Computed values

Crystal & Space group & Case & Functional & Electron mean free path at 300 K [nm] \\
\hline
body-centered cubic vanadium & - & -0.75% (110) biaxial strain & PBEsol & 1.616 \\
cubic molybdenum dihydride & No. 225 & - & PBEsol & 3.129 \\
NaCl-type tin arsenide & - & under 1.5 GPa pressure & PBEsol & 13.88 \\
α-tantalum metal & - & - & PBEsol & 3.700 \\
CsCl-type RhY & - & - & PBEsol & 22.13 \\
rocksalt lutetium monosulfide & - & - & PBEsol & 4.482 \\
rocksalt scandium monosulfide & - & - & r²SCAN & 2.592 \\